Computed values

formula; symmetry; case; theory; remark; result
W2C; P-31m; one F atom captured by the W monovacancy, F with 3 W and 1 C neighbors, including W vacancy formation, chemical potentials from gaseous F2 for F and the pure element for W; PBEsol on rescaled r2SCAN geometries; not checked against measurements; "dissolution energy neglecting zero-point vibrations 0.20 eV; zero-point-corrected dissolution energy (zero-point term from r²SCAN) 0.23 eV"
4H-SiC; -; complex of a substitutional S impurity at the C site and a substitutional vanadium impurity at the Si site, 4H polytype, charge +2, spin 1/2, on the quasi-cubic site of C and the quasi-cubic site of Si, about Cs symmetry, nucleus: C with 4 Si at 1.86 to 1.89 Å, 4.01 Å from the atom with the most spin, mean of 2 alike; PBEsol on HSE06 geometries; -; "¹³C Fermi contact term a 10.2 MHz; axial component b of the carbon-13 hyperfine tensor (A∥ = a + 2b) 1.21 MHz; Voronoi spin population of the atom 0.011 electrons"
third intermediate in the aqueous cleavage of the Si-N bond of SiF3-N(SiH3)2 (a cluster model of silicon nitride) by water; -; "2 further explicit waters, in pure water, associative path; at this point: adduct"; B3LYP-D4/C-PCM; -; "length of the Si–N bond to the leaving group 1.740 Å; silicon–oxygen distance in the new bond 1.694 Å; angle between the newly bound group and the leaving group at the reaction center 124 deg"
non-crystalline In–Ga–Zn oxide with [In]:[Ga]:[Zn] = 2:3:1; -; O atom (bonded to 1 In, 2 Ga and 1 Zn at 1.89 to 2.27 Å), pristine, quenched model 8; LAK on r2SCAN geometries; "such values missed their lab check; a learned potential made the glass"; ¹⁷O C_Q 3.47 MHz
bare Ir(111); -; "C atom (bonded to 3 H and N; C-N 1.44 Å) of intact adsorbed Al(NMe2)3, coverage 0.98 per nm²"; r2SCAN ΔSCF on r2SCAN+rVV10 geometries; not checked against measurements; "core-level C 1s binding-energy shift (relative to C bonded to 3 H and N in gaseous Al(NMe2)3, after adding the adsorbate-free surface's work function) -0.82 eV; initial-state part of the C 1s shift (relative to C bonded to 3 H and N in gaseous Al(NMe2)3, after adding the adsorbate-free surface's work function) 0.89 eV; final-state (screening) part of the C 1s shift (relative to C bonded to 3 H and N in gaseous Al(NMe2)3, after adding the adsorbate-free surface's work function) -1.71 eV"
amorphous ternary oxide containing gallium and zinc in a mole ratio of 1 to 1; -; Zn atom (bonded to 4 O at 1.89 to 2.21 Å), pristine, quenched model 4; LAK on r2SCAN geometries; "such values missed their lab check; a learned potential made the glass"; electric quadrupole interaction constant C_Q(⁶⁷Zn) -34.6 MHz
isolated neutral Lu–Pb atom pair; -; lowest state found, E(AB) − E(A) − E(B); scalar-relativistic r2SCAN; "not checked against measurements; lacks spin-orbit coupling, which matters here"; "pair potential V(r) at r = 1.2 Å 138.8 eV; pair potential V(r) at r = 1.3 Å 92.47 eV; pair potential V(r) at r = 1.4 Å 61.84 eV; pair potential V(r) at r = 1.5 Å 41.40 eV; pair potential V(r) at r = 1.6 Å 27.64 eV; pair potential V(r) at r = 1.8 Å 11.95 eV"
reaction chd* → cyclo[CH2CHCHCHCHCH]* + H* on Ru(0001) precovered with 1.3 cod per nm²; -; 1.59 nm² cell, chd: 1,3-cyclohexadiene, cod: 1,5-cyclooctadiene; harmonic transition-state theory on rev-vdW-DF2; "this method missed its lab check on clean surfaces' barriers; any barrier to entering the layer is left out; may be too fast, as any rise to the separated fragments isn't counted"; decadic logarithm of the reactive sticking coefficient at 300 °C in the absence of blocking by the layer 0.0
rearranged amorphous SiO2 with F; -; one impact of a neutral 50 eV Ar atom, normal incidence, impact parameter 0.81 Å to a topmost F and 1.47 Å to Si at 1.3 Å below the top, T = 0 K; r2SCAN+rVV10 on r2SCAN geometries; "not checked against measurements; a longer run might end differently; one trajectory, not a mean; a learned potential made the glass"; net energy change after the Ar impact: relaxed slab with the Ar plus whatever left it at rest, minus pristine slab plus free Ar 2.96 eV
system of one Si atom and a single unsupported 1H-WSe2 sheet without defects; -; -; HSE06-D3(BJ) on r2SCAN+rVV10 geometries; "r2SCAN+rVV10 missed the one such barrier measured; bonds of the sheet break open; new bonds form within the sheet; partly strain, at r2SCAN+rVV10's lattice constant"; energy at the translocation transition state referenced to the gas-phase atom -0.20 eV
diamond cubic Si; Fd-3m; S on Si's site next to Sb on Si's site, net spin 0 μB at charge +1 and 1 μB at charge 0; r²SCAN; "it has rearranged away from the named sites; depends on the cell's size; such values missed their lab check"; "relaxation energy in charge state +1, from the equilibrium geometry of charge state 0 0.03 eV; Huang–Rhys S of the final charge state +1 after a vertical transition at the geometry of charge state 0 0.92; effective mode energy in charge state +1, one-dimensional +1/0 configuration coordinate 29 meV; relaxation energy in charge state 0, from the equilibrium geometry of charge state +1 0.02 eV; Huang–Rhys S of the final charge state 0 after a vertical transition at the geometry of charge state +1 0.85; effective mode energy in charge state 0, one-dimensional +1/0 configuration coordinate 28 meV"
gaseous BH2(OH2); -; name: aquadihydridoboron; PBE0-D3(BJ)//ωB97X-D3(BJ); "not checked against measurements; the neutral has a lower form; this method's vertical and adiabatic electronic energies are in an impossible order, so at least one is poor"; EA_ad (anion is a loosely bound fragment complex) 3.30 eV
wurtzite ZnO; P63mc; interstitial C, charge +1, 1 unpaired electron, no free-carrier scattering, 1e20 defects/cm³, averaged over directions; PBEsol (partly with r2SCAN force constants) + T-matrix and Boltzmann transport; "the same calculation in r2SCAN missed its lab check on dopants that give free carriers; the defect's scattering is probably a little low; leaves out scattering by the defect's spin or reorientation; from a small supercell, whose images affect the defect strongly; rough, as an atom is too loosely held to be harmonic"; "κL (300 K, boundary MFP 20 nm) 8.22 W/(m K); κL (300 K, boundary MFP 100 nm) 14.1 W/(m K); κL (300 K, boundary MFP 1000 nm) 21.4 W/(m K)"
Al3Nb; I4/mmm; vacancy-mediated Sc diffusion, substitutional on the Al site, paired with V_Al; RPBE on r2SCAN geometries; not checked against measurements; vacancy–solute binding energy, positive for attraction 0.02 eV
hydroxylated monoclinic HfO2(001) slab carrying 7.6 bridging OH groups per square nanometer; -; "band of the bend of OH bonded to two Hf (the highest in wavenumber of 4 such; one mode per cell) at the reacting site after the step O-H* + HfCl4 → O-HfCl3* + HCl, lateral cell size 1.1 nm²"; r2SCAN+rVV10; "not checked against measurements; the product may have lower forms"; per-cell infrared absorption intensity for light polarized normal to the surface 0.1 km/mol
amorphous ternary oxide containing gallium and zinc in a mole ratio of 1 to 2; -; O atom (of those within 4 Å) whose 1s level changes most at an O vacancy (charge 0); r2SCAN with half a core hole; "such values missed their lab check; a learned potential made the glass; some sites include a lasting rearrangement of the glass"; "average shift in the center of gravity of the O K-edge absorption relative to the same atom without the defect (5 sites with 1 Ga and 3 Zn nearest neighbors) -0.14 eV; average defect-induced shift in the spectral centroid of the O K edge, same atom with and without the defect, for the 8 absorbing sites bonded to 4 Zn -0.08 eV"